formula & space group & system & method & result \\
\hline
TiPt3S6Te2 & P3m1 & - & HSE06+D3(BJ) & average DOS within approximately ±0.4 eV of the Fermi level 0.456 states/eV per atom; spin polarisation in the vicinity of the Fermi level 16.11 %; largest atomic spin magnetic moment 0.228 μ_B \\
ordered Fe$_{3}$Al$_{0.5}$Ga$_{0.5}$Si$_{2}$ & I4/mmm, No. 139 & ε = +3% along [001], all other strain components zero & HSEsol & average DOS within approximately ±0.4 eV of the Fermi level 0.190 states/eV per atom; energy difference ΔE with respect to the unstrained lattice 13.34 meV/atom; longitudinal stress in uniaxial tension (+) or compression (−) 13.42 GPa \\
AuCu$_{4}$InSn$_{2}$ & Pmm2, No. 25 & - & MS-B86bl & average DOS within approximately ±0.4 eV of the Fermi level 0.411 states/eV per atom \\
PtZn$_{2}$Au & P4/mmm, No. 123 & - & WC & average DOS within approximately ±0.4 eV of the Fermi level 0.286 states/eV per atom \\
Ga$_{3}$NPBi & P1, No. 1 & - & HSE06 & average DOS within approximately ±0.4 eV of the Fermi level 0.137 states/eV per atom \\
La$_{2}$CuOsSi$_{6}$ & Amm2, No. 38 & - & r2SCAN+SOC & average DOS within approximately ±0.4 eV of the Fermi level 0.310 states/eV per atom; formation energy referenced to the I4mm phases of LaCuSi$_{3}$ and LaOsSi$_{3}$ -23.64 meV/atom \\
ordered Ti$_{3}$W$_{0.5}$Mo$_{0.5}$C$_{2}$ & R3m, No. 160 & - & HSE06 & average DOS within approximately ±0.4 eV of the Fermi level 0.523 states/eV per atom \\
ordered Co$_{2}$Si$_{0.5}$Ge$_{0.5}$ & Imma, No. 74 & - & GGA-PBEsol & average DOS within approximately ±0.4 eV of the Fermi level 1.083 states/eV per atom; spin polarisation in the vicinity of the Fermi level -55.87 %; largest atomic spin magnetic moment 0.992 μ_B \\
NbSeS$_{4}$ & C2/c, No. 15 & - & EV93 & average DOS within approximately ±0.4 eV of the Fermi level 0.328 states/eV per atom \\
ordered Ba$_{0.5}$Sr$_{0.5}$NiSi & Imma, No. 74 & - & HSE06 & average DOS within approximately ±0.4 eV of the Fermi level 0.521 states/eV per atom; maximum phonon frequency at Γ (simulation cell) 353.4 cm^-1; formation energy referenced to the P4/nmm phases of BaNiSi and SrNiSi -0.051 meV/atom \\
TaCo$_{2}$Al$_{3}$ & P4/mmm, No. 123 & - & LDA & average DOS within approximately ±0.4 eV of the Fermi level 0.498 states/eV per atom \\
PtPd$_{2}$Cd & Cmmm, No. 65 & - & r²SCAN & average DOS within approximately ±0.4 eV of the Fermi level 0.767 states/eV per atom \\